Simulation summary

crystal, space group, case, theory, remark, result
Mg at the Σ11 (332)[1-10] symmetric tilt grain boundary in bcc Mo, -, "substituting for Mo 1.9 Å from the boundary plane, one solute atom per 0.93 nm²", r2SCAN meta-GGA, this method missed its lab check, E_seg vs. substitutional solute in bulk Mo (E_seg < 0: segregation favored) 0.25 eV
the gas-phase dissociation YHCl2⁺ → YHCl + Cl⁺, -, -, ωB97M-V//ωB97X-D3(BJ), not checked against measurements, dissociation energy at 0 K 8.89 eV
amorphous 2:1:1 indium-gallium-zinc oxide, -, "O atom (bonded to 3 In and 1 Ga at 1.85 to 2.36 Å), defect-free, melt-quenched sample 3", r2SCAN meta-GGA, such values missed their lab check; a learned potential made the glass, nuclear quadrupole coupling constant C_Q of ¹⁷O -2.51 MHz; asymmetry parameter of the nuclear quadrupole interaction 0.11
rutile TiO2 with 2 Al for Ti and 1 O vacancy in 8 formula units, -, "lowest arrangement found, (001) film at -2% biaxial strain, space group Cm", r²SCAN+rVV10, not checked against measurements, oxygen character of the valence-band-edge states 0.98; Ti contribution to the conduction band minimum 0.90; O contribution to the conduction band minimum 0.09
Si(CH₃)₃(OCH₃)···Si(NH₂)(OSiH₃)₃ pre-reactive complex leading to Si(CH₃)₃(NHSi(OSiH₃)₃) + CH₃OH in the gas phase, -, singlet; second reactant: a molecular model of an amino group on oxide; surface modeled: silicon oxynitride, ωB97M-V//ωB97X-D3(BJ), not checked against measurements, enthalpy change from the free reactants at 298 K -30.8 kJ/mol
"freestanding ZrO₂ membrane with (111) faces and 5 cation layers, derived from the monoclinic P21/c polymorph", -, "2×1 surface cell, no adsorbates", r²SCAN+rVV10, not checked against measurements; the k-mesh can miss a band edge, average ionization potential of the two surfaces 7.11 eV; χ (mean of both faces) 2.88 eV; theoretical band gap (counting any surface states) 4.23 eV
β-Si3N4(0001) with 6.0 NH2 and 6.0 NH per nm², -, "reaction N-H* + HfCp(NMe2)3 → N-Hf(C5H5)(NMe2)2* + HNMe2 (first ligand exchange), 1.50 nm² cell", transition-state theory on ωB97M-V//r²SCAN+rVV10, r2SCAN+rVV10 missed its lab check on barriers, common logarithm of the rate constant in s⁻¹ for the adsorbed reactant to cross the barrier at 100 °C -2.3; common logarithm of the rate constant in s⁻¹ for the adsorbed reactant to cross the barrier at 200 °C 0.8; common logarithm of the rate constant in s⁻¹ for the adsorbed reactant to cross the barrier at 300 °C 2.9; common logarithm of the rate constant in s⁻¹ for the adsorbed reactant to cross the barrier at 400 °C 4.3
GaCl3 adsorbed on bare Ru(0001), -, "coverage 0.99 per nm², intact", rev-vdW-DF2, "at best metastable, as a reacted form is lower in r2SCAN+rVV10", shortest Ga-Ru bond length between adsorbate and surface 2.56 Å
charge-compensated Gd-doped tetragonal ZrO₂ (P42/nmc) with Gd on 6.25% of cation sites and vacancies on 1.56% of O sites, -, "epitaxially strained to the (001) plane of the polar phase at -2% biaxial strain, in its own lowest-energy orientation, single Zr₃₀Gd₂O₆₃ SQS", DFT-LDA, not checked against measurements, mean electronic dielectric constant 5.53
adsorbed HfCl₄ on a bare α-Al₂O₃ (0001) surface, -, "intact molecule, surface coverage 0.73 nm^-2", rev-vdW-DF2//r²SCAN+rVV10, "not checked against measurements; at best metastable, as a reacted form is lower in r2SCAN+rVV10", "E_slab+ads − E_slab − E_ads,free -3.95 eV"
bare tungsten(110), -, "reaction MoCp2H2 → MoH(C5H5)2* + H* (MoCp2H2 = bis(cyclopentadienyl)dihydridomolybdenum) at a full inhibitor layer of acetylacetone (enol) (bound by Hacac → C5H7O2* + ½ H2; 2.7 per nm²), less one molecule per cell,, 10 Pa gas pressure, 1.48 nm² cell", transition-state theory on r²SCAN+rVV10, not checked against measurements; an unconfirmed saddle; with estimated vibrations, "log kb (base 10, backward reaction, s⁻¹) at 250 °C 12.4; log10 of the reactive uptake coefficient at 250 °C 0.0"
aqueous cleavage of the Si-O bond of Si(OCH3)2(CH2OC(O)(C(CH3)(=CH2)))-OCH3 by OH⁻, -, "3 additional explicit water molecules, 1 M etchant, associative mechanism", ωB97M-V/SMD//B3LYP-D4, this method missed its lab check, "electronic energy of the entrance-channel complex relative to the separated-reactant asymptote -38.0 kJ/mol; electronic energy of the first transition state (Si-O bond formation) relative to the separated reactants -14.9 kJ/mol; ΔE_elec of the intermediate (adduct) vs. separated reactants -77.8 kJ/mol; electronic energy of transition state 2, where the silicon–oxygen bond breaks and 2 hydrogen transfers occur, relative to infinitely separated reactants -33.6 kJ/mol; relative electronic energy of the product complex (separated reactants set to zero) -99.4 kJ/mol"
interstitial H atom close to the interface of HfO₂/SiO₂ with Si₀.₇₅Ge₀.₂₅(001) pseudomorphically strained to Si, -, "interface 4: Si₀.₇₅Ge₀.₂₅(001)/SiO₂, lower Si₀.₇₅Ge₀.₂₅ face, 6.6 Å into Si₀.₇₅Ge₀.₂₅, coordination: 2 Si (q = +1), 1 Si (q = -1)", HISS, one site in one model; the same calculation in HSE06 missed its lab check, effective correlation energy U_eff at charge state 0 -0.23 eV
a-SiO₂ (4.1 Si-CH₃/nm²), -, "etch step (*O)2Si(CH3)2 + HF(g) → (*O)2SiF(CH3) + CH4(g) (HF replacing CH3), at the Si atom initially bonded to two O (1.64, 1.65 Å) and two C (1.84, 1.85 Å), 1.84 Å bond cleaved, 1.45 nm² surface cell", HSE06-D3(BJ)//r²SCAN+rVV10 with a CCSD(T) cluster correction, not checked against measurements; may include the release of crowding strain; one patch of a glass that a learned potential made; one site of one small amorphous model, E_rxn (non-interacting products minus non-interacting reactants) -2.28 eV; reaction energy from separated reactants to adsorbed products -2.36 eV; desorption energy of the gas-phase product 0.08 eV
clean (100) surface of TiN, -, "reaction Mo(PhEt)2 → Mo(PhEt)* + PhEt* (Mo(PhEt)2 = bis(ethylbenzene)molybdenum) at a full inhibitor layer of ethanol (bound by EtOH → C2H5O* + ½ H2; 6.7 per nm²), slab cell with a surface area of 1.78 nm²", r²SCAN+rVV10, "not checked against measurements; a structure isn't fully relaxed; a surface atom is drawn up, over an unknown barrier; from a constrained structure, not a true saddle; its electronic state is in doubt", activation energy from the adsorbed state 8.23 eV
4H-silicon carbide, -, "vacancy–P defect pair (V_{C}–P_{Si}), 4H polytype, charge +2, spin 1/2, on the quasi-cubic site of C and the quasi-cubic site of Si, about C3v symmetry, nucleus: C with 4 Si at 1.87 to 1.89 Å, 4.34 Å from the atom with the most spin, mean of 6 alike", r²SCAN on HSE06 geometries, -, Voronoi spin population of the atom 0.006 electrons
CH₂NH(ads) → CHNH(ads) + H(ads) on the Pt(111) surface, -, -, rev-vdW-DF2, not checked against measurements, reaction energy with each species adsorbed separately -0.19 eV
gas-phase dissociative ionization e⁻ + HfCl(NMe2)2 → HfCl(NMe2)⁺ + NMe2 + 2 e⁻, -, -, B2GP-PLYP-D3(BJ)//ωB97X-D3(BJ), not checked against measurements, thermochemical onset at 0 K 10.42 eV
amorphous TiO2 with 4.1 OH per nm², -, "reaction O-H* + Ru(EtCp)2 → O-Ru(EtCp)* + EtCpH (Ru(EtCp)2 = bis(ethylcyclopentadienyl)ruthenium) at a full inhibitor layer of butanethiol (bound by BuSH + OH* → C4H9S* + H2O; 2.7 per nm²), less one molecule per cell,, 1.46 nm² cell", HSE06-D3(BJ)//r²SCAN+rVV10, not checked against measurements; one patch of a glass that a learned potential made, "ETS − E(separated reactants) 1.40 eV; activation energy from the adsorbed state 2.34 eV; transition-state destabilization by the inhibitor (positive if raised), inhibited minus uninhibited surface at their respective best sites 1.06 eV; reaction energy from the separated reactants to the adsorbed products -0.19 eV; reaction energy to the fully separated products, referenced to the separated reactants 1.17 eV"
gaseous AlCpCl2, -, name: dichloro(cyclopentadienyl)aluminium, r²SCAN-D4//ωB97X-D3(BJ), not checked against measurements, VIE 9.05 eV; adiabatic ionisation potential (AIP) 8.72 eV; adiabatic EA with rearrangement of the anion 0.86 eV; VDE of the rearranged anion 2.66 eV
(2×1) reconstruction of clean Si(001), -, "band of the bend of SiH bonded to two Cl and Ge (the lower in wavenumber of 2 such; one mode per cell) at the reacting site after the step SiH2Cl2(g) → SiHCl2* + H* (at the two atoms of one dimer (bare Ge and bare Ge)), A_cell = 2.4 nm²", DFT (PBEsol), "not checked against measurements; the product may have lower forms; rough, from few k-points", total in-plane IR intensity per cell (both components added) 130 km/mol
germanium, No. 227, "compressed along the [111] axis, cell otherwise free to relax", r2SCAN meta-GGA, -, ε_trans along [11̄0] at ε_axial = −20% 6.6 %
aqueous [Ti(C6H5O3)(OH)3(H2O)], -, "distorted octahedral, singlet, ligand bound by 1 carbonyl O and 1 phenolic O; ligand, in any protonation state: maltolate", ωB97M-V/SMD//B3LYP-D4 with no outer waters, -, HOMO energy -8.640 eV; ε_LUMO (orbital may be diffuse) 0.288 eV; implicit solvation energy -129.4 kJ/mol; molecular dipole moment 13.53 D
charge-compensated Sr-doped tetragonal ZrO₂ (P42/nmc) with Sr on 3.12% of cation sites and vacancies on 1.56% of O sites, -, "epitaxially strained to the (111) plane of the polar phase at +3% biaxial strain, in its own lowest-energy orientation, single Zr₃₁SrO₆₃ SQS", HSE06 on r²SCAN+rVV10 geometries, "not checked against measurements; the tetragonal cell is distorted, and is tetragonal only on average", "highest occupied level relative to that of the polar Pca2_1 film, aligned at the anions -0.01 eV; conduction band minimum relative to that of the polar Pca21 film (aligned at the anions) 0.21 eV"